First-principles data

Crystal; Symmetry; Case; Functional; Remark; Largest spin moment on one atom [μB]
In2CuMnS4; I-42m; Zn substituting for In, 1 in 8; HSE12s; -; 4.524
KPrTe2 (11-20); R-3m; film thickness 4.6 Å; PBEsol+U; -; 1.935
Ba2F2BrI; P4mm; tellurium-on-bromine substitution, substitution level 1/4; N12; doubtful: differences from other cells or methods may come from unequal k-meshes, smearings or other settings; 0.374
BaMg2As2O8; R-3; Mo substituting for As, 1 in 8; DFT (PBEsol); doubtful: differences from other cells or methods may come from unequal k-meshes, smearings or other settings; 0.435